First-principles data

## La5Y3Te8 (space group R-3m)
r²SCAN+rVV10 results
formation energy: -1.73 eV/atom

## orthorhombic SrLuCuTeSe2 (space group No. 63)
r²SCAN+rVV10 results
formation energy: -1.60 eV/atom